Simulation summary

- wurtzite BeO (P6_3mc), oxygen divacancy (V_O–V_O), charge state +2: DFT-r2SCAN (remark: such values missed their lab check, which had only other elements) initial-state ΔBE(Be 1s) vs. defect-free crystal (single atom at r = 1.3 Å from defect center) 1.62 eV, initial-state Be 1s core-level binding energy shift relative to the pristine crystal, averaged over 2 atoms at 2.1 Å from the defect center (lower value of 2 inequivalent site types at that distance) 1.39 eV, initial-state Be 1s core-level shift (CLS, binding-energy scale) from pristine bulk for one atom in the shell 2.1 Å from the defect center, higher in value of the shell's 2 site classes 1.57 eV, initial-state ΔBE(Be 1s) vs. defect-free crystal (single atom at r = 2.9 Å from defect center) 1.18 eV, ΔEB(Be 1s) relative to the perfect crystal (initial state, mean of 2 atoms 3.0 Å from the defect centre) 1.52 eV